First-principles data

Q: What does mBEEF give for the (001) surface of Hf4NO [P21/c] (14.0 Å film)?
A: The density of states within about 0.2 eV of the Fermi level is 0.749 states/eV per atom.

Task: estimate the PBEsol result for the monoclinic Ru2V5 (001) surface [C2/m] (13.1 Å film).
Answer: density of states within about 0.2 eV of the Fermi level 0.881 states/eV per atom